formula	symmetry	case	functional	remark	result
SnAl<sub>4</sub>O<sub>7</sub>	Pmn2<sub>1</sub>, no. 31	indium incorporated on the tin sublattice	r2SCAN with HSE06 band edges	-	(+1/0) thermodynamic transition level above the valence band edge 1.01 eV; (+1/0) thermodynamic transition level below the conduction band edge 3.66 eV; (0/−1) thermodynamic transition level above the valence band edge 2.37 eV; (0/−1) thermodynamic transition level below the conduction band edge 2.30 eV
orthorhombic-I zirconia (1 1 2)	Pbca, no. 61	top layer O, then 2 O	r²SCAN	-	O surface-atom displacement along the outward normal, referenced to the slab center -0.10 Å
Sr<sub>2</sub>SnO<sub>4</sub> (strontium orthostannate)	P4<sub>2</sub>/ncm, no. 138	(1 0 0) slab, top layer a half-occupied layer of O, then O	r²SCAN	-	O surface-atom displacement along the outward normal, referenced to the slab center -0.37 Å
PtCdGeO<sub>5</sub>	C2/c, no. 15	hydrogen in an interstitial position	HSE	further charges may be stable	(+1/−1) thermodynamic transition level above the valence band edge 1.70 eV; (+1/−1) thermodynamic transition level below the conduction band edge 0.66 eV